Computed values

| Compound | Symmetry | Case | Functional | Result |
|---|---|---|---|---|
| AgCsCl2 | P4/nmm | (001) face, 9.7 Å film | PBEsol | ionization energy 5.2 eV |
| Sc2ZnGa | - | (110) film, about 9 Å thick, with In for the outermost Ga | HSE06 | work function 4.0 eV |
| PtCaGe | P31m | neutral calcium antisite on the platinum site (next to 6 Ca and 3 Ge), 27-atom cell | r2SCAN | density of states within about 0.4 eV of the Fermi level 0.405 states/eV per atom |
| NiNb2 | I4/mcm | (100) face, 12.3 Å film | HSEsol | work function 3.6 eV |